First-principles data

r2SCAN meta-GGA predicts that S substituting for Al at the Σ5 (310)[001] symmetric tilt grain boundary in θ-CuAl2 (substituting for Al 3.2 Å from the boundary plane, one solute atom per 0.91 nm²) (remark: not checked against measurements; the solute relaxes over 1 Å off that site) has an energy change on moving the solute from a substitutional site in bulk CuAl₂ to the segregation site of -0.14 eV.